Bi4 Ge1 Te7 in P-3m1 by optB86b-vdW -> magnetization M 0.00 μB/atom
B2 Na2 O6 Pb1 in R-3 by DFT (r2SCAN) -> magnetization M 0.00 μB/atom
As1 Cu3 S2 Se2 in C2 by DFT (r2SCAN) -> magnetization M 0.00 μB/atom
Mo1 N2 Zr1 in Pnma by DFT (r2SCAN) -> magnetization M 0.00 μB/atom
La3 Ni1 Pd1 in C2/m by r2SCAN+rVV10 (remark: the magnetic order is undecided) -> magnetization M 0.13 μB/atom
Co2 La4 Mg3 in P2/m by DFT (r2SCAN) (remark: the magnetic order is undecided) -> magnetization M 0.00 μB/atom
Cs3 O8 Rb1 in I-42m by DFT (r2SCAN) (remark: the magnetic order is undecided) -> magnetization M 0.00 μB/atom
Ho2 O2 Pb1 in Cmcm by hybrid DFT (HSE06) (remark: 4f moments left out) -> magnetization M 0.00 μB/atom
SrCaMgP2 in Cmc21 by r2SCAN+rVV10 -> magnetization M 0.00 μB/atom
Al3 Ca2 Ge1 in R-3m by DFT (r2SCAN) -> magnetization M 0.00 μB/atom
Cd2 Hg1 Se1 Te2 in Cmc2<sub>1</sub> by r2SCAN+rVV10 -> magnetization M 0.00 μB/atom
Ga1 O6 Sb1 Sr2 in R-3 by r2SCAN+rVV10 -> magnetization M 0.00 μB/atom
Al5 As3 Se3 in Pmm2 by DFT (r2SCAN) -> magnetization M 0.00 μB/atom
tetragonal Na<sub>2</sub>ZnSnS<sub>4</sub> by DFT (r2SCAN) -> magnetization M 0.00 μB/atom
Ba3 Mo1 N4 in Pbca by hybrid DFT (HSE06) -> magnetization M 0.00 μB/atom
Rh1 Si1 Y2 in Amm2 by DFT (r2SCAN) -> magnetization M 0.00 μB/atom
Cs1 Hg1 Se3 Y1 in Cmcm by HSEsol -> magnetization M 0.00 μB/atom
Bi1 F4 Tl1 in P2<sub>1</sub>/m by PBE0 -> magnetization M 0.00 μB/atom
In1 La2 Sb4 in P-4m2 by r2SCAN+rVV10 -> magnetization M 0.00 μB/atom
Cl3 Li1 Mn1 in R-3 by r2SCAN+U+rVV10 -> magnetization M 0.00 μB/atom
C2 N1 Ti6 in P4<sub>2</sub>/mnm by DFT (r2SCAN) -> magnetization M 0.00 μB/atom
Al1 B4 Mn2 in Immm by DFT (r2SCAN) -> magnetization M 0.00 μB/atom
Ag1 Pd3 in Cmmm by DFT (r2SCAN) (remark: the magnetic order is undecided) -> magnetization M 0.12 μB/atom
Sb5 Se8 in F-43m by r2SCAN+rVV10 -> magnetization M 0.00 μB/atom